Simulation summary

GGA-PBEsol run on trigonal Sc₃NiZn₂ [P3̄m1], pressure: 12 GPa finished: V/N = 15.4 Å^3/atom
r²SCAN+D3(BJ) run on C8H6N2O2Te4 [P-1], -1.5% biaxial strain in the (010) plane finished: V/N = 14.3 Å^3/atom
BEEF-vdW run on monoclinic TaNb₂Ni₂Al₇ [Cm], -1.5% uniaxial strain parallel to [010] finished: V/N = 15.2 Å^3/atom
SevenNet-0 (machine-learned potential) run on PdCuPSeS [Cmc21] (remark: doubtful: it relaxed to a cell whose proportions differ from the given one's by over 8%) finished: V/N = 18.6 Å^3/atom
GGA-PBEsol run on Fe3Pt2Ni3 [P-4m2] finished: V/N = 12.1 Å^3/atom
HSE06 run on PtCu3Al [Imm2] finished: V/N = 13.0 Å^3/atom
MS0 run on rhombohedral Cs₂SrS₂O₈ [R3̄m] finished: V/N = 17.0 Å^3/atom
PET-OMat-S (machine-learned potential) run on orthorhombic Ta₂MoO₈ [Cmm2], pressure: 10 GPa finished: V/N = 13.5 Å^3/atom